DFT results

crystal, symmetry, system, experiment, functional, remark, E_f [eV]
AlGaSb₂, C2/m, "neutral H interstitial defect, 32-atom simulation cell, with respect to the elemental phases", -, DFT (PBE), -, 0.71
Ga2SeS, P3m1, "neutral Se-on-S antisite (site 2 of 4), 48-atom cell, from the pure elements", -, DFT (LDA), doubtful: it includes the strain energy of another functional's geometry, 0.29
Hg₂CdSeTe₂, P3m1, "neutral Hg self-interstitial, 24-atom simulation cell, with respect to the elemental phases", -, DFT (PBEsol), -, 1.26
WO3, P-421m, "neutral Li interstitial, 32-atom cell, W-rich", -, DFT (r2SCAN), doubtful: it includes the strain energy of another functional's geometry, -2.35
MgZn, P63/mmc, "neutral Mg vacancy (6-fold site), 36-atom cell, Zn-rich", -, DFT (PBEsol), -, 0.26
ZrHfCN, P3m1, "neutral C vacancy, 36-atom simulation cell, with respect to the elemental phases", -, vdW-DF-cx, doubtful: it includes the strain energy of another functional's geometry, 0.95
AlGaO₃, R32, "neutral Al vacancy, 40-atom simulation cell, with respect to the elemental phases", -, PET-OMat-S (machine-learned potential), -, 11.57
Sb₄SeTe₅, -, "neutral Se-on-Te antisite defect (site 2 of 3) in a sheet, 20-atom simulation cell, with respect to the elemental phases", -, MACE-MPA-0+D3(BJ) (machine-learned potential), -, -0.26
Zn2SnGeO6, R3, "neutral Sn vacancy, 40-atom cell, from the pure elements", -, MACE-MPA-0+D3(BJ) (machine-learned potential), -, 8.95
InMg₄Sb, R-3m, "neutral N interstitial defect, 24-atom simulation cell, with respect to the elemental phases", -, DFT (PBE), -, -0.49
Al₃AsSb₂, P-4m2, "neutral Al self-interstitial, 24-atom simulation cell, with respect to the elemental phases", -, RPBE, doubtful: it includes the strain energy of another functional's geometry, 2.32
2H-MoSe2, P63/mmc, "neutral Mo interstitial, 24-atom cell, Se-rich", -, vdW-DF, doubtful: it includes the strain energy of another functional's geometry, 5.86
ZnCdMgO₃, Cm, "neutral H interstitial defect, 36-atom simulation cell, with respect to the elemental phases", -, PET-OMAD-S (machine-learned potential), -, 0.48
SnInPBr, R3m, "neutral Sn vacancy, 28-atom simulation cell, with respect to the elemental phases", -, DFT (LDA), doubtful: it includes the strain energy of another functional's geometry, 0.65
Ge₃Si₃N₈, R3, "neutral N vacancy (next to 2 Ge and 1 Si), 28-atom simulation cell, with respect to the elemental phases", -, DFT (PBE), doubtful: it includes the strain energy of another functional's geometry, 2.79
MgZn4O5, Imm2, "neutral Zn vacancy (site 1 of 2), 30-atom cell, from the pure elements", -, PET-OMat-S (machine-learned potential), -, 5.48
Ag3Cu5O4, P2/m, "neutral Cu vacancy (8-fold site), 24-atom cell, from the pure elements", -, DFT (PBE), -, 0.81
Al₈Cu₃Pt, C222, "neutral Al-on-Cu antisite defect (site 2 of 3), 36-atom simulation cell, with respect to the elemental phases", -, DFT (PBEsol), -, 0.77
Sn₃SiGe₄, P3m1, "neutral Ge vacancy (site 2 of 4), 32-atom simulation cell, with respect to the elemental phases", -, DFT (PBE), -, 1.39
AlGa₃Zn₂O₈, R-3m, "neutral Al-on-Zn antisite defect, 28-atom simulation cell, with respect to the elemental phases", -, revPBE, doubtful: it includes the strain energy of another functional's geometry, -1.00
LaNaOSe, R3m, "neutral Se vacancy, 28-atom simulation cell, with respect to the elemental phases", -, DFT (LDA), doubtful: it includes the strain energy of another functional's geometry, 3.69
ZnCdTe₂, P-4m2, "neutral Te vacancy, 32-atom simulation cell, with respect to the elemental phases", -, MACE-MPA-0 (machine-learned potential), -, 2.43
alpha-Cr, -, "neutral vacancy, 32-atom simulation cell, with respect to the elemental phases", "Cr (bcc, Im-3m): vacancy formation energy 2 eV", optB86b-vdW, doubtful: it includes the strain energy of another functional's geometry, 2.86
CV₂, P-3m1, "neutral C vacancy, V-rich limit, 27-atom supercell", -, rev-vdW-DF2, doubtful: it includes the strain energy of another functional's geometry, 0.98
Hg₄S₂TeSe, P-4m2, "neutral Se-on-Te antisite defect, 32-atom simulation cell, with respect to the elemental phases", -, PET-MAD-S 1.6 (machine-learned potential), -, -0.18
Ti₂HfGeO₈, C222, "neutral O vacancy (next to 1 Hf and 2 Ti), 36-atom simulation cell, with respect to the elemental phases", -, SevenNet-l3i5 (machine-learned potential), -, 5.19
CoNiSi4, P4/mmm, "neutral Si-on-Co antisite, 24-atom cell, from the pure elements", -, DFT (PBEsol), -, 3.81
GeSi₅N₈, R-3m, "neutral Si vacancy (4-fold site), 28-atom simulation cell, with respect to the elemental phases", -, MACE-MPA-0 (machine-learned potential), -, 7.98
In₅P₂As₃, Cm, "neutral In vacancy (site 5 of 5), 30-atom simulation cell, with respect to the elemental phases", -, DFT (PBEsol), doubtful, 4.04
Sn₃HfO₈, Cmmm, "neutral Hf-on-Sn antisite defect (site 2 of 2), 24-atom simulation cell, with respect to the elemental phases", -, DFT (PBE), -, -5.81
W₃TaS₄Se₄, P3m1, "neutral W vacancy (next to 6 S), 36-atom simulation cell, with respect to the elemental phases", -, PBE+D3(BJ), -, 5.58
alpha-Ge₃N₄, -, "neutral N vacancy (site 3 of 4), N-rich limit, 28-atom supercell", -, SevenNet-0 (machine-learned potential), -, 1.90